Computed values

Randomly placed Ge atoms on Ta sites in Ta (Im-3m) (3.0 per 100 lattice sites) was studied in DFT-PBEsol, where its smallest nearest-neighbour separation between germanium atoms equals 3.17 Å, its smallest separation between any germanium atom and its nearest tantalum neighbour equals 2.73 Å and its smallest nearest-neighbour separation between tantalum atoms equals 2.76 Å.